compound, space group, case, functional, remark, result
GaSe₂TeY₄, #10, -, DFT (LDA), -, density of states within about 0.4 eV of the Fermi level 0.391 states/eV per atom
Y₃Fe₂Ge₇ (yttrium iron germanide), #10, "neutral Ge vacancy (VGe) (site 2 of 4), 24-atom host supercell", DFT-HSE06, -, density of states within about 0.4 eV of the Fermi level 0.364 states/eV per atom; spin polarisation near the Fermi level -11.63 %; net spin moment of the cell 9.724 μB; largest spin moment on one atom 2.665 μB
C₄OZr₅, #12, "N atom occupying a C lattice site (NC) (site 1 of 2), 1/12 substitution", DFT-r2SCAN, -, density of states within about 0.4 eV of the Fermi level 0.287 states/eV per atom
La2Cu2Ga, C2/m, "Au substituting for Cu, 1 in 14", mBEEF, -, density of states within about 0.4 eV of the Fermi level 0.814 states/eV per atom
intermetallic Co₄ZnGa₃, #123, "neutral Co vacancy (VCo) (next to 8 Ga), 32-atom host supercell", DFT-PBEsol, "doubtful: the average over energy may be far from the value at the Fermi level itself, and can even change the other way", density of states within about 0.4 eV of the Fermi level 0.598 states/eV per atom
Y6Ge3Se2Te, C2/m, "neutral Ge vacancy (site 1 of 2), 36-atom cell", DFT-HSE06, -, density of states within about 0.4 eV of the Fermi level 0.167 states/eV per atom
intermetallic BaPt₂Al₂, #67, -, DFT-r2SCAN, -, density of states within about 0.4 eV of the Fermi level 0.530 states/eV per atom
NiGe (nickel germanide), #129, "Fe atom occupying a Ni lattice site (FeNi), 1/16 substitution", DFT-HSE06, -, density of states within about 0.4 eV of the Fermi level 0.181 states/eV per atom
Mg4FeCu15In4, R3m, -, DFT-r2SCAN, -, density of states within about 0.4 eV of the Fermi level 0.406 states/eV per atom; spin polarisation near the Fermi level -4.87 %; largest spin moment on one atom 2.977 μB
Cd₄S₄SeSn, #8, "neutral S vacancy (VS) (site 1 of 4), 30-atom host supercell", DFT-PBEsol, "doubtful: the average over energy may be far from the value at the Fermi level itself, and can even change the other way", density of states within about 0.4 eV of the Fermi level 0.112 states/eV per atom
MnGaGe (manganese gallium germanide), #129, "Ni atom occupying a Ga lattice site (NiGa), 1/8 substitution", DFT-PBEsol, -, density of states within about 0.4 eV of the Fermi level 0.496 states/eV per atom; spin polarisation near the Fermi level -22.63 %; largest spin moment on one atom 2.047 μB
intermetallic Y₂PtCu₄Ga₃, #115, "Zr atom occupying an Y lattice site (ZrY), 1/8 substitution", vdW-DF2, -, density of states within about 0.4 eV of the Fermi level 0.549 states/eV per atom
YNi₄Sb₂ (yttrium nickel antimonide), #136, "neutral Sb vacancy (VSb), 28-atom host supercell", HSEsol, -, density of states within about 0.4 eV of the Fermi level 0.491 states/eV per atom
C₂PSnTi₄, #187, -, rev-vdW-DF2, -, density of states within about 0.4 eV of the Fermi level 0.402 states/eV per atom
SrCaNb₂O₆ (strontium calcium niobium oxide), #121, -, optB88-vdW, -, density of states within about 0.4 eV of the Fermi level 0.286 states/eV per atom
C₄Nb₂SiTa, #156, -, DFT-PBEsol, -, density of states within about 0.4 eV of the Fermi level 0.414 states/eV per atom